Simulation summary

[rev-vdW-DF2] Ac2GeI2 (space group R-3m), Sn substituting for Ge, 1/7 substitution: unit-cell parameter a = 4.657 Å, cell parameter along the c axis = 32.88 Å, average bond length at the dopant site (6 nearest neighbors) = 3.287 Å, relative change in volume per atom = 0.913 %
[r²SCAN] Au5Zn2(001) surface (space group C2/c), thickness t = 11.0 Å: surface energy = 0.90 J/m2